DFT results

Al vacancy on Li-terminated L12 Al3Li(100), top atoms shifted to the lowest form found in the cut's own cell; RPBE (remark: the same calculation in r2SCAN missed its lab check on pure metals' adatoms; this form of the face wouldn't be stable in equilibrium); energy barrier to migration 0.58 eV
titanium adatom on the aluminum-terminated (110) face of D022-type Al₃Ti, ideal cut, lowest-energy termination; PBEsol (remark: the same calculation in r2SCAN missed its lab check on pure metals' adatoms; its lowest form is Ti on Al's site plus Al adatom; a lower path may exist; uses lower magnetic states in which it wasn't relaxed); migration barrier perpendicular to [1̄10] 1.30 eV; activation energy for diffusion perpendicular to [1̄10] (formation + migration), stoichiometric crystal at 300 °C 2.75 eV; migration energy barrier Em across [1̄10] with respect to the path's lowest metastable configuration 0.76 eV
Rh adatom on fcc Rh(100), in a larger cell of 175 sites, ideal cut; PBEsol (remark: the same calculation in r2SCAN missed its lab check); energy barrier to migration 1.00 eV
diffusion of the interstitial H along the Σ3 (111)[1-10] symmetric tilt grain boundary in CsCl-type NiAl; RPBE (remark: not checked against measurements); migration energy barrier in the [11̄0] direction 0.77 eV; migration energy barrier in the [112̄] direction 0.77 eV; migration barrier along the easiest direction, referenced to bulk 0.27 eV; migration barrier in the easiest direction minus the bulk's, plus the segregation energy -0.33 eV
NiSi in Pnma, Ni_Si–V_Si defect complex; RPBE (remark: the same calculation in r2SCAN missed its lab check on diffusion in compounds; its lowest form is Ni vacancy plus 2 × Ni on Si's site); migration energy Em (∥ b) 0.58 eV; activation energy for diffusion along b (formation + migration), stoichiometric crystal at 300 °C 3.49 eV; saddle-point energy relative to the unreconstructed defect, along b 0.51 eV
diffusion of the pair of substitutional O and a vacancy on N sites in bulk rock-salt TiN; r2SCAN (remark: not checked against measurements); E_mig 3.41 eV
the Hf vacancy on Hf/Si-terminated C49 HfSi2(001), ideal cut; RPBE (remark: the same calculation in r2SCAN missed its lab check on pure metals' adatoms; its lowest form is Si vacancy plus Si on Hf's site; a lower path may exist; this ideal face wouldn't be stable in equilibrium); activation energy for migration along [100] 2.04 eV; E_f + Em, diffusion ∥ [100], stoichiometric, 300 °C 2.55 eV; diffusion barrier along [100] measured from the lowest-energy metastable state on the pathway 2.02 eV; E‡ for migration parallel to [100], relative to the unreconstructed defect configuration 1.95 eV
face-centered cubic Au, migration of the O interstitial, path: the lowest for long-range travel; PBEsol; E_mig 0.57 eV
VN in P6̄m2, migration of the Al interstitial; optB86b-vdW on r2SCAN geometries (remark: not checked against measurements); 3D migration barrier 2.39 eV; transition-state solution energy of Al, highest saddle, vs. elemental bulk Al 10.72 eV
RuAl in Pm3̄m, Si diffusing by the vacancy mechanism, on Al's site, paired with a vacancy of Al; optB86b-vdW on r2SCAN geometries (remark: not checked against measurements; a structure wasn't relaxed in its final electronic state; an upper bound; activation energies built on it missed their lab check); 3D migration barrier 2.93 eV; E_saddle,max (solute hops) − E_min (solute–vacancy pair) 2.58 eV
single Rh vacancy at the mixed Rh/Si-terminated RhSi(101) surface (MnP type), top atoms shifted to the lowest form found in the cut's own cell; r2SCAN (remark: this method missed its lab check on pure metals' adatoms; a lower path may exist); activation energy for migration along [010] 1.87 eV; E_f + Em, diffusion ∥ [010], stoichiometric, 300 °C 3.01 eV; migration barrier perpendicular to [010] 2.74 eV; activation energy for diffusion perpendicular to [010] (formation + migration), stoichiometric crystal at 300 °C 3.88 eV
Ni adatom on Ni/Si-terminated δ-Ni2Si(001), ideal cut, lowest-energy termination; r2SCAN (remark: this method missed its lab check on pure metals' adatoms; this ideal face wouldn't be stable in equilibrium); activation energy for migration along [010] 0.60 eV; migration barrier perpendicular to [010] 1.20 eV
fluorite-type NiSi₂, Si-vacancy-assisted migration of Si-site P, path: the lowest for long-range travel; PBEsol (remark: not checked against measurements); E_mig 1.30 eV; ΔVm (> 0 if the migration barrier rises under compression) 2.4 Å³; lowest slope of migration energy vs. tensile biaxial strain in the (001) plane among hop orientations -36 meV/%; strain derivative of the migration barrier for biaxial strain in the (001) plane (tensile positive), maximum over orientations 13 meV/%; lower limit over orientations of the slope of hopping barrier versus tensile strain, uniaxial loading along [100] -20 meV/%; highest change in migration barrier per unit tensile strain over all orientations, uniaxial stress along [100] 9 meV/%
Rh₂Si in Pnma, v_Si center; RPBE (remark: the same calculation in r2SCAN missed its lab check on diffusion in compounds); migration barrier along the a axis 2.44 eV; total activation enthalpy of diffusion along [100], ΔHf + ΔHm, at stoichiometry and 300 °C 3.79 eV
Pt₂Si in I4/mmm, Siᵢ center; PBEsol (remark: the same calculation in r2SCAN missed its lab check on diffusion in compounds); migration barrier in the basal plane 1.27 eV; Q⊥c (formation plus migration), stoichiometric crystal at 300 °C 4.00 eV
Ni vacancy on Al/Ni-terminated D513 Ni2Al3(01-11), ideal cut, lowest-energy termination; RPBE (remark: the same calculation in r2SCAN missed its lab check on pure metals' adatoms; this ideal face wouldn't be stable in equilibrium); activation energy for migration along [100] 1.82 eV; E_f + Em, diffusion ∥ [100], stoichiometric, 300 °C 2.00 eV
Si adatom on the C40-type TaSi₂(101̄1) surface terminated by Si atoms, top atoms shifted to the lowest form found in the cut's own cell; r2SCAN (remark: this method missed its lab check on pure metals' adatoms); activation energy for migration along [010] 0.52 eV; E_f + Em, diffusion ∥ [010], stoichiometric, 300 °C 0.68 eV; migration barrier perpendicular to [010] 0.60 eV; activation energy for diffusion perpendicular to [010] (formation + migration), stoichiometric crystal at 300 °C 0.76 eV
MoP in P6̄m2, Cu diffusing by the vacancy mechanism, on Mo's site, paired with a vacancy of Mo; RPBE on r2SCAN geometries (remark: not checked against measurements; a structure wasn't relaxed in its final electronic state; a saddle isn't fully relaxed; activation energies built on it missed their lab check); activation energy for migration within the (001) plane 3.72 eV; upper bound on the 3D migration barrier 4.77 eV; E_saddle,max (solute hops) − E_min (solute–vacancy pair) 0.28 eV
diffusion of the O vacancy along the (-111) twin boundary in monoclinic HfO2, charge +2; r2SCAN (remark: not checked against measurements; no finite-size charge correction; the two grains differ in potential); migration energy barrier in the [101] direction 0.89 eV; Ea for in-plane migration perpendicular to [101] 1.10 eV; migration barrier along the easiest direction, referenced to bulk 0.08 eV
diamond cubic Si, migration of the W interstitial, path: the lowest for long-range travel, charge +1; r2SCAN (remark: a change of spin could lower the barrier); E_mig 2.14 eV
diffusion of the O self-interstitial in bulk monoclinic ZrO2, charge -2; DD-PBE0 (remark: not checked against measurements; no finite-size charge correction); E_mig 0.21 eV
diffusion of the Si self-interstitial in bulk C11b MoSi2; PBEsol (remark: not checked against measurements); E_mig 0.41 eV
Ge-I, migration of the Pd interstitial, path: the lowest for long-range travel, charge 0; r2SCAN; E_mig 0.09 eV
Ir adatom on fcc Ir(111), in a larger cell of 150 sites, ideal cut; r2SCAN (remark: this method missed its lab check; uses lower magnetic states in which it wasn't relaxed); energy barrier to migration 0.35 eV